Calculated properties

At the LAK on r2SCAN geometries level, an O atom (neighbours Ga at 1.85 Å (which has 3 O), Ga at 1.89 Å (4 O), In at 2.16 Å (5 O); 3.09 Å from the defect) at an O vacancy (charge +1; the missing O was bonded to 1 In, 1 Ga and 2 Zn; nearest metals Ga at 1.9 Å, Zn at 2.2 Å, Zn at 2.3 Å, In at 2.4 Å and Zn at 3.3 Å) in InGaZnO4 (amorphous) (remark: not checked against measurements; a learned potential made the glass; it may ionize in a larger cell; this form is never the stable one in HSE06) shows an isotropic ¹⁷O hyperfine coupling of -64.9 MHz, a principal ¹⁷O hyperfine value (smallest in size) of -55.6 MHz, a principal ¹⁷O hyperfine value (middle in size) of -55.8 MHz and a principal ¹⁷O hyperfine value (largest in size) of -83.4 MHz.